Calculated properties

Q: What does vdW-DF2 give for Ba4Hf3O10 in I4/mmm (under +2.25% shear between [100] and [001])?
A: The energy relative to the unstrained cell is 1.624 meV/atom and the shear stress is 1.411 GPa.

Q: What does r²SCAN give for zinc-blende AlP in F-43m (-0.8% biaxial strain in the (111) plane)?
A: The energy relative to the unstrained cell is 1.701 meV/atom and the mean in-plane stress, positive in tension is -1.669 GPa.

Task: estimate the HISS result for GeSi5C2 in Pmm2 (uniaxially strained by +2.4% along [100]).
Answer: energy relative to the unstrained cell 6.682 meV/atom and uniaxial stress, positive in tension 6.030 GPa

Task: estimate the AM05 result for half-Heusler ZrCoBi (+2% uniaxial deformation along [110], cell otherwise fixed).
Answer: energy relative to the unstrained cell 4.974 meV/atom and uniaxial stress, positive in tension 4.145 GPa